Within PBEsol, TiPtSi2 in Pm, No. 6 (+3% [100] uniaxial strain) is found to have a density of states within about 0.4 eV of the Fermi energy of 0.630 states/eV per atom, a total energy per atom referenced to zero strain of 5.518 meV/atom and a longitudinal stress in uniaxial tension (+) or compression (−) of 3.645 GPa.
Within r²SCAN+rVV10, In7GaGeSe7 in P3m1, No. 156 is found to have a density of states within about 0.4 eV of the Fermi energy of 0.135 states/eV per atom.